First-principles data

Formula	System	Functional	Remark	Result
reaction Ru(CH2CHCHCH2)(PhEt)* → Ru(CH2CHCHCH2)* + PhEt* on Ru(0001) precovered with 7.5 H per nm²	1.59 nm² cell, PhEt: ethylbenzene	harmonic transition-state theory on optB88-vdW//rev-vdW-DF2	the same calculation in rev-vdW-DF2 missed its lab check on clean surfaces' barriers; the barrier may be far too high, as the path may not begin at the reactant's lowest pose; may be too fast, as any rise to the separated fragments isn't counted	log10 of the forward rate constant in s⁻¹ (200 °C) 9.0; log10 of the forward rate constant in s⁻¹ (300 °C) 9.6; log10 of the forward rate constant in s⁻¹ (400 °C) 10.1; log10 of the reaction probability per collision from the gas (300 °C, if the layer doesn't block it) 0.0
CH₂CCCHCHC* + O* → CHCCCHCHC* + OH* on Rh(211)	-	harmonic transition-state theory on rev-vdW-DF2	this method missed its lab check on barriers	log10 of the forward rate constant in s⁻¹ (200 °C, per site at unit coverages) 2.2; log10 of the forward rate constant in s⁻¹ (300 °C, per site at unit coverages) 4.1; log10 of the forward rate constant in s⁻¹ (400 °C, per site at unit coverages) 5.5; log10 of the backward rate constant in s⁻¹ (300 °C, per site at unit coverages) 1.9
Mo(CO)₄(ads) → Mo(CO)₃(ads) + CO(ads) on Mo(111)	-	harmonic transition-state theory on optB88-vdW//rev-vdW-DF2	the same calculation in rev-vdW-DF2 missed its lab check on barriers	log10 of the forward rate constant in s⁻¹ (200 °C) 12.4; log10 of the forward rate constant in s⁻¹ (300 °C) 12.5; log10 of the forward rate constant in s⁻¹ (400 °C) 12.6; log10 of the backward rate constant in s⁻¹ (300 °C, per site at unit coverages) 9.4
the reaction Ta(NH3)Br* → TaBr* + NH3* on N-terminated ε-TaN(10-11)	-	harmonic transition-state theory on optB88-vdW//rev-vdW-DF2	the same calculation in rev-vdW-DF2 missed its lab check on barriers; the barrier may be too low, as DFT didn't follow the whole path; the saddle is mainly another motion than the bond's breaking	log10 of the forward rate constant in s⁻¹ (200 °C) 8.8; log10 of the forward rate constant in s⁻¹ (300 °C) 9.4; log10 of the forward rate constant in s⁻¹ (400 °C) 9.8; log10 of the backward rate constant in s⁻¹ (300 °C, per site at unit coverages) 6.2
the reaction AlH(CH3)2* → AlH(CH3)* + CH3* on Al-terminated Al3Ta(110)	-	harmonic transition-state theory on RPBE//rev-vdW-DF2	-	log10 of the forward rate constant in s⁻¹ (200 °C) 8.2; log10 of the forward rate constant in s⁻¹ (300 °C) 9.1; log10 of the forward rate constant in s⁻¹ (400 °C) 9.7; log10 of the backward rate constant in s⁻¹ (300 °C, per site at unit coverages) 8.9; log10 of the reaction probability per collision from the gas (300 °C) -1.0
Mo(NH₂)Br₂* decomposition to Mo(NH)Br₂* + H* over Mo/N-terminated β-Mo₂N(001)	-	harmonic transition-state theory on r2SCAN+rVV10//rev-vdW-DF2	the same calculation in rev-vdW-DF2 missed its lab check on barriers	log10 of the forward rate constant in s⁻¹ (200 °C) -1.4; log10 of the forward rate constant in s⁻¹ (300 °C) 1.2; log10 of the forward rate constant in s⁻¹ (400 °C) 3.1; log10 of the backward rate constant in s⁻¹ (300 °C, per site at unit coverages) -0.2
reaction TiCl₄* + SiCl₃* → TiCl₃* + SiCl₄* on the Si-terminated C54-TiSi₂(111) surface	-	harmonic transition-state theory on optB88-vdW//rev-vdW-DF2	the same calculation in rev-vdW-DF2 missed its lab check on barriers; further bonds break past the saddle	log10 of the forward rate constant in s⁻¹ (200 °C, per site at unit coverages) 2.9; log10 of the forward rate constant in s⁻¹ (300 °C, per site at unit coverages) 4.6; log10 of the forward rate constant in s⁻¹ (400 °C, per site at unit coverages) 5.9; log10 of the backward rate constant in s⁻¹ (300 °C, per site at unit coverages) 9.0
elementary step SiH₃OH* → SiH₃* + OH* on the Ru/Si-terminated (110) surface of RuSi in the CsCl structure type	-	harmonic transition-state theory on rev-vdW-DF2	this method missed its lab check on barriers; it probably has a faster way to split	log10 of the forward rate constant in s⁻¹ (200 °C) 2.9; log10 of the forward rate constant in s⁻¹ (300 °C) 4.5; log10 of the forward rate constant in s⁻¹ (400 °C) 5.7; log10 of the backward rate constant in s⁻¹ (300 °C, per site at unit coverages) 10.0; log10 of the reaction probability per collision from the gas (300 °C) 0.0